HSE06 hybrid DFT run on Co2Zr3Mg (110) (space group No. 123), 6.5 Å slab (remark: doubtful) finished: work function = 3.59 eV
r2SCAN meta-GGA run on Al6Sr4O12S (space group No. 217), germanium-on-aluminum substitution (Ge_Al), 1-in-12 replacement finished: lattice constant a = 9.296 Å, mean distance from the doped site to its 4 nearest neighbours = 1.771 Å, change in volume per atom = 0.719 %
PET-OMat-S (machine-learned potential) run on SmNaTe2 (11-20) (space group No. 166), 4.5 Å slab finished: surface energy = 0.37 J/m2
HSE06+D3(BJ) run on stibnite antimony trisulfide (space group No. 62), zinc-on-antimony substitution (Zn_Sb) (5-fold site), 1-in-16 replacement finished: theoretical widest gap near the Fermi level = 1.655 eV, theoretical gap between filled and empty levels = 0.000 eV; vs expt.: undoped Sb2S3 (orthorhombic, Pnma): band gap = 1.72 eV (298 K, direct)
HSE06 hybrid DFT run on GaInTe3 (100) (space group No. 5), 6.4 Å slab finished: ionization energy = 5.81 eV
DFT (PBEsol) run on NiPd7Pt4 (space group No. 164) finished: lattice constant a = 2.733 Å, lattice constant c = 26.74 Å
DFT-LDA run on ZrYSb (space group No. 139), neutral vacant yttrium site (Va_Y), 30-atom supercell, elemental reference states (remark: doubtful: it includes the strain energy of another functional's geometry) finished: formation energy = 3.02 eV
r2SCAN+rVV10+SOC run on GaZnZr4 (space group No. 97), neutral native zirconium interstitial (Zr_i), 24-atom supercell, elemental reference states (remark: doubtful: it includes the strain energy of another functional's geometry) finished: formation energy = 3.74 eV
r2SCAN meta-GGA run on Bi3Ca5O12 (space group No. 189), neutral vacant oxygen site (Va_O) (3-fold site), 40-atom supercell, elemental reference states finished: formation energy = 2.02 eV
AM05 run on KRbSb2S4 (100) (space group No. 5), 19.0 Å slab (remark: doubtful: it includes the strain energy of another functional's geometry) finished: surface energy = 0.24 J/m2
r2SCAN meta-GGA run on CoKCl3 (10-10) (space group No. 194), 11.8 Å slab finished: electron affinity = 3.94 eV
DFT (PBEsol) run on LiNaSiH6 (space group No. 149), neutral sodium antisite on the silicon site (Na_Si), 72-atom supercell, elemental reference states finished: formation energy = 6.00 eV